Calculated properties

DFT-HSE06 gives the (1 0 0) facet of ordered PbS0.8Se0.2 [No. 139] (8.3 Å film) a conduction band minimum below the vacuum level of 3.2 eV.
HSEsol gives the (11-20) facet of In4AlAs2Sb3 [No. 160] (9.0 Å film) a conduction band minimum below the vacuum level of 3.9 eV.